r2SCAN+rVV10 predicts that single Zn atom on freestanding 1T-HfS2 monolayer with two S vacancies at nearest sites on opposite faces (remark: not checked against measurements) has a permeation barrier across the sheet, referenced to the lowest-energy site of 0.92 eV.

HSE06+rVV10 on r2SCAN+rVV10 geometries predicts that one V atom on free-standing monolayer 1H-MoSe2 with a vacancy of one Mo and all its six Se neighbours (remark: not checked against measurements; the top is a crossing of two electronic states; the empty opening is metastable; leaving the opening costs more) has a permeation barrier across the sheet, referenced to the lowest-energy site of 1.13 eV.